First-principles data

| compound | system | method | remark | closest bonding distance of adsorbate Co to surface Cu [angstrom] |
|---|---|---|---|---|
| dichloro(tetramethylethylenediamine)cobalt adsorbed on bare Cu(111) | not dissociated, surface concentration 1.14E14 cm-2 | rev-vdW-DF2 | partly dissociated, with a bond stretched by over 18%; at best metastable, as a reacted form is lower in r2SCAN+rVV10 | 2.42 |